DFT results

Calculations on ordered Y3In0.5Ga0.5C [#225] with PET-MAD-S 1.6 (machine-learned potential) yield a bulk modulus of 88 GPa.
With PBEsol, we obtain for GaAl2B3Sb6 [P3m1] a bulk modulus of 68 GPa.
With r2SCAN, we obtain for TiSiC2 [R3m] a bulk modulus of 191 GPa.
Calculations on ordered Ta0.5Nb0.5N [#156] with PET-MAD-S 1.6 (machine-learned potential) yield a bulk modulus of 239 GPa.
Calculations on ordered Hf0.5Ti0.5C [#59] with SevenNet-l3i5 (machine-learned potential) yield a bulk modulus of 241 GPa.
Calculations on Cd3SeTe2 [#156] with PET-OMat-S+D3(BJ) (machine-learned potential) yield a bulk modulus of 42 GPa.
With SevenNet-0 (machine-learned potential), we obtain for CoIrPt2CuAl5 [#6] a bulk modulus of 152 GPa.
Calculations on Co2AgCu [P-6m2] with PBEsol yield a bulk modulus of 171 GPa.
Calculations on CoPdNi2Ge4 [#6] with MACE-MPA-0 (machine-learned potential) yield a bulk modulus of 128 GPa.
Calculations on LaTaO4 (lanthanum tantalate) [#15] (using the YTaO4 cell parameters) with PET-OMAD-S (machine-learned potential) yield a bulk modulus of 175 GPa.
With PBE, we obtain for Li3As (lithium arsenide) [#225] a bulk modulus of 40 GPa.
With MEAM (force field), we obtain for MnFe3 [#65] a bulk modulus of 164 GPa.